Calculated properties

crystal & space group & case & theory & remark & result \\
\hline
triclinic Ni4Nb5P4 & P-1, triclinic & substitutional Au on the Ni site, substitution level 1/8 & r2SCAN & - & density of states N(E) averaged over approximately EF ± 0.4 eV 0.428 states/eV per atom \\
tetragonal IrMoO6 & P4/mnc, tetragonal & substitutional Os on the Ir site, substitution level 1/4 & MS-PBEl & doubtful: it includes the strain energy of another functional's geometry & substitutional energy -2.21 eV \\
tetragonal Al4Fe3 & I4/mmm, tetragonal & (100) surface plane, 5.9 Å thick layer & HSE06 & - & calculated VBM–CBM gap 0.00 eV \\
tetragonal Rh5NbMg4 & P4/mmm, tetragonal & (110) surface plane, 8.8 Å thick layer & HSE06 & - & calculated VBM–CBM gap 0.00 eV \\
orthorhombic Ag3GeS4 & Pmn2_1, orthorhombic & - & PBEsol & - & density of states N(E) averaged over approximately EF ± 0.4 eV 0.558 states/eV per atom \\
Ti4SiBi2 & - & thin film exposing the (101) face, thickness ≈ 9 Å, indices referred to the ordered cell & PBEsol & - & vacuum work function 3.82 eV \\
monoclinic Sn2Cs4BrCl3I4 & C2/m, monoclinic & - & B1WC & doubtful: it includes the strain energy of another functional's geometry & formation energy referenced to the I4/mmm phases of Cs2SnCl2I2 and Cs2SnBr2I2 0.762 meV atom⁻¹ \\
Pt3HfSe8 & - & free-standing 2D crystal & SOGGA & - & electron affinity 4.53 eV \\
monoclinic Zr6C2NSe3 & C2/m, monoclinic & substitutional P on the Se site (site 1 of 2), substitution level 1/9 & r2SCAN & - & density of states N(E) averaged over approximately EF ± 0.4 eV 0.357 states/eV per atom \\
tetragonal TaNb2VC4 & P4/mmm, tetragonal & substitutional Hf on the Nb site, substitution level 1/8 & HSE03 & doubtful: the cells may differ in a second way, such as a distortion that only some of them made, so their differences needn't come from the stated change & density of states N(E) averaged over approximately EF ± 0.4 eV 0.359 states/eV per atom \\
clinopyroxene ZnCaGe2O6 & - & (001) surface plane, 7.9 Å thick layer & HISS & - & electron affinity 2.82 eV \\
trigonal VInCsCl6 & P312, trigonal & (11-20) surface plane, 13.0 Å thick layer & LDA & not the ground state & valence band maximum below the vacuum level 4.52 eV \\
monoclinic Ni2Ge3O8 & C2/m, monoclinic & (100) surface plane, 4.7 Å thick layer & r2SCAN & - & electron affinity 3.83 eV \\
cubic SnInAu & F-43m, cubic & - & r2SCAN+SOC & doubtful: it includes the strain energy of another functional's geometry & formation enthalpy -0.20 eV/atom \\
tetragonal CuAg3Au12 & P4/mmm, tetragonal & neutral Cu antisite on the Ag site (site 2 of 2), simulation box of 32 atoms & BEEF-vdW & - & density of states N(E) averaged over approximately EF ± 0.4 eV 0.289 states/eV per atom \\
orthorhombic SiBi3S6 & Cmc2_1, orthorhombic & - & rVV10 & - & density of states N(E) averaged over approximately EF ± 0.4 eV 0.345 states/eV per atom \\